1. antipolar Pbca-HfO2 with 6.25% of the host cations replaced by lutetium and 6.25% by niobium, relaxed lattice parameters and positions (zero stress), one Hf28Lu2Nb2O64 SQS, no configurational averaging: HSE06 on r2SCAN+rVV10 geometries (remark: not checked against measurements) calculated E_gap (counting any defect levels) 4.72 eV
2. C-type scandium oxide, O-site F, charge -1, atom: Sc with 5 O at 2.04 to 2.26 Å and 1 F at 2.60 Å, 2.6 Å from the defect: PBEsol ΔSCF on r2SCAN geometries (remark: such values missed their lab check, which had only other elements) ΔEB(Sc 2p) relative to the same site in the perfect lattice -2.02 eV, Sc 2p core-level shift with respect to the site-averaged pristine bulk value -2.04 eV
3. surface reaction SiHF2* → SiHF* + F* on the Si-terminated MnP-type RhSi(011) surface (axes b < a < c): optB88-vdW//rev-vdW-DF2 (remark: the same calculation in rev-vdW-DF2 missed its lab check) ETS − EIS, with the adsorbed reactant as initial state 0.23 eV
4. O vacancy with 2 added F atoms near the amorphous SiO2/amorphous InGaZnO4 interface, z = 1.2 Å into amorphous InGaZnO4, with z = 0 at interface 2: r2SCAN meta-GGA (remark: one site in one model; includes a wider rearrangement of the stack; a lower structure may be missing; not checked against measurements) binding energy (positive if bound) relative to 2 separate atoms of interstitial F 5.1 Å into the amorphous InGaZnO4, Fermi level at the VBM of amorphous InGaZnO4 0.92 eV, dissociation energy into 2 separate interstitial F atoms 5.1 Å into amorphous InGaZnO4 (positive if bound), Fermi level at midgap in amorphous InGaZnO4 2.98 eV
5. gaseous tris(methylcyclopentadienyl)yttrium (Y(MeCp)3), C atom (bonded to H, 2 C and Y; C-C 1.41 to 1.42 Å, C-Y 2.65 Å; one of 6 alike), isolated molecular species: HSE06 ΔSCF on r2SCAN+rVV10 geometries (remark: its lab check passed, but lacked some of these elements) C 1s CEBE (vs. vacuum, calibrated to one measured line) 289.48 eV, C 1s CLS relative to C coordinated to 4 H in an isolated CH4 molecule -1.36 eV
6. polar orthorhombic (Pca21) Hf0.5Zr0.5O2, (111) film at +2% biaxial strain, one quasi-random Hf16Zr16O64 cell, uniform polarization reversal with oxygen crossing the cation planes, through Pbcm: DFT (PBEsol) (remark: not checked against measurements) energy barrier for polarization reversal 167.9 meV per formula unit, switched charge density along c divided by two (Ps) 70.4 μC/cm2
7. α-ThSi2-type lanthanum disilicide, structure optimized with r2SCAN: LAK + Boltzmann transport with a constant mean free path (remark: the same calculation in r2SCAN missed its lab check) Hall carrier density at 295 K from the absolute value of the average Hall coefficient 6.81 ×10²² cm⁻³, Hall-effect mobility at 295 K per nm of carrier mean free path 0.624 cm² V⁻¹ s⁻¹
8. polar orthorhombic (Pca21) HfO2 with Sr on 3.12% of the cation sites and compensating vacancies on 1.56% of the O sites, (111) film at -3% biaxial strain, one quasi-random Hf31SrO63 cell, uniform polarization reversal with the polar and spacer layers swapping roles: DFT-LDA (remark: not checked against measurements) energy barrier for polarization reversal 50.2 meV per formula unit, energy offset of the reversed-polarization state from the starting state, without dopant migration 42.5 meV per formula unit, switched charge density along c divided by two (Ps) 54.8 μC/cm2
9. low-density amorphous InGaZnO4 (mass density 4.75 g/cm³) containing an H_i defect, one H–In bond (1.86 Å) and one H–Zn bond (1.96 Å), first O neighbour of H at 2.72 Å, defect in the -1 charge state: r2SCAN meta-GGA (remark: a learned potential made the glass; this method's wavenumbers just missed their lab check) ω_max of H (harmonic) 1273 cm^-1, net atomic charge of H from Bader analysis -0.42 e
10. aqueous cleavage of the Si-Si bond of Si(BH3⁻)(SiH3)(OH)-SiH3 (a cluster model of silicon with boron) by HF, direct mechanism with no adduct intermediate, 3 additional explicit waters, etchant concentration 1 mol/L: ωB97M-V/C-PCM//B3LYP-D4 (remark: this method missed its lab check; the change with temperature is unreliable) per-bond log10 TST rate (rate in s⁻¹) for 1 M etchant at T = 80 °C -4.0
11. MoOF4 + AlH(CH3)2 → MoH(O)F3 + Al(CH3)2F TS (ligand exchange, gas phase), 2-step reaction in the singlet state, step 2: ωB97X-V absolute frequency of the imaginary mode 91 cm^-1, Hirshfeld charge of the first reactant fragment -0.20 e
12. bare Ru(0001) surface, ordered monolayer of the phosphonic acid C12H11O3P (R-PO(OH)2 → RPO3H* + ½ H2, R = biphenyl-4-yl), molecules packed at 4.54 per nm², 2 to a cell: BEEF-vdW on rev-vdW-DF2 geometries (remark: not checked against measurements) monolayer formation energy per molecule from the uncoated substrate and the vapor (negative values favorable) -1.76 eV, substrate workfunction (WF) before SAM deposition 5.23 eV